We ran rVV10 on orthorhombic Mo2TiReTe8 in Pmm2, #25 (under +1.12% shear between [100] and [010]) and found that its mean distance to the nearest neighbour is 2.758 Å, its shortest distance from Re to its first shell of neighbours is 2.737 Å and its longest distance from Re to its first shell of neighbours is 2.749 Å.
When a 2D slab of SnO (uniaxially strained by +4% along a shortest lattice vector) is calculated with PBEsol, the mean distance to the nearest neighbour is 2.208 Å, the height between the outermost atoms is 2.353 Å, the shortest distance from O to its first shell of neighbours is 2.208 Å, the longest distance from O to its first shell of neighbours is 2.248 Å and the transverse strain in the plane is -4.241 %.
We ran PBE on a sheet of CdF2 (+0.8% uniaxial strain along a shortest lattice vector) and found that its mean distance to the nearest neighbour is 2.271 Å, its height between the outermost atoms is 1.991 Å, its shortest distance from F to its first shell of neighbours is 2.271 Å, its longest distance from F to its first shell of neighbours is 2.283 Å and its transverse strain in the plane is -0.303 %.
We ran PBE on a 2D slab of ordered GaSe0.5S0.5 (uniaxially strained by +2% along a shortest lattice vector) and found that its mean distance to the nearest neighbour is 2.435 Å, its height between the outermost atoms is 4.724 Å, its shortest distance from Se to its first shell of neighbours is 2.476 Å, its longest distance from Se to its first shell of neighbours is 2.488 Å and its transverse strain in the plane is -0.484 %.
When orthorhombic VScSiGe in Pmc2_1, #26 (biaxially strained by -2.4% in the (100) plane, cell otherwise fixed) is calculated with PBEsol, the mean distance to the nearest neighbour is 2.483 Å, the shortest distance from Sc to its first shell of neighbours is 2.530 Å and the longest distance from Sc to its first shell of neighbours is 2.782 Å.
When rhombohedral ordered AlP0.5As0.5 in R3m, #160 (under +1.2% shear between [0001] and [1-100]) is calculated with PBEsol, the mean distance to the nearest neighbour is 2.392 Å, the shortest distance from P to its first shell of neighbours is 2.371 Å and the longest distance from P to its first shell of neighbours is 2.400 Å.
When orthorhombic RuSrO3 in Imma, #74 (under +1.5% shear between [010] and [100]) is calculated with PBEsol, the mean distance to the nearest neighbour is 2.072 Å, the shortest distance from Sr to its first shell of neighbours is 2.451 Å and the longest distance from Sr to its first shell of neighbours is 2.612 Å.
We ran PBE on tetragonal SnPbCs2Br6 in P4/mmm, #123 (biaxially strained by +2.4% in the (110) plane, cell otherwise fixed) and found that its mean distance to the nearest neighbour is 3.254 Å, its shortest distance from Cs to its first shell of neighbours is 4.215 Å and its longest distance from Cs to its first shell of neighbours is 4.331 Å.
We ran PBEsol on cubic Ag2O in Pn-3m, #224 (biaxially strained by +1.6% in the (001) plane, cell otherwise fixed) and found that its mean distance to the nearest neighbour is 2.058 Å, its shortest distance from O to its first shell of neighbours is 2.058 Å and its longest distance from O to its first shell of neighbours is 2.058 Å.
We ran PBE on rhombohedral GaTlZnO4 in R3m, #160 (at the lattice parameters of ZnTlAlO4) and found that its mean distance to the nearest neighbour is 1.999 Å and its mean distance from the Ga site to its 5 nearest neighbours is 1.947 Å.
We ran PBE on monoclinic Ni2PdPtFe2 in P2/m, #10 (under +1.5% shear between [001] and [010]) and found that its mean distance to the nearest neighbour is 2.517 Å, its shortest distance from Pt to its first shell of neighbours is 2.656 Å and its longest distance from Pt to its first shell of neighbours is 2.690 Å.
When rhombohedral AlCu2Ag in R3m, #160 (at the lattice parameters of CoCu2Al) is calculated with PBEsol, the mean distance to the nearest neighbour is 2.450 Å and the mean distance from the Ag site to its 12 nearest neighbours is 2.607 Å.
We ran PBE on hexagonal MnS in P6_3/mmc, #194 (under +2.25% shear between [1-100] and [0001]) and found that its mean distance to the nearest neighbour is 2.508 Å, its shortest distance from Mn to its first shell of neighbours is 2.505 Å and its longest distance from Mn to its first shell of neighbours is 2.559 Å.
When hexagonal Zn2AgAuPd2 in P-6m2, #187 (at the lattice parameters of Li2AuAgZn2) is calculated with PBE, the mean distance to the nearest neighbour is 2.651 Å and the mean distance from the Pd site to its 14 nearest neighbours is 2.919 Å.
We ran PBE+D3(BJ) on β-GaS (under uniaxial strain of +1.5% in the [1-100] direction, other dimensions fixed) and found that its mean distance to the nearest neighbour is 2.346 Å, its shortest distance from S to its first shell of neighbours is 2.346 Å and its longest distance from S to its first shell of neighbours is 2.354 Å.
When tetragonal ordered In0.5Al0.5P in P-4m2, #115 (biaxially strained by +2% in the (001) plane, cell otherwise fixed) is calculated with PBEsol, the mean distance to the nearest neighbour is 2.470 Å, the shortest distance from Al to its first shell of neighbours is 2.419 Å and the longest distance from Al to its first shell of neighbours is 2.430 Å.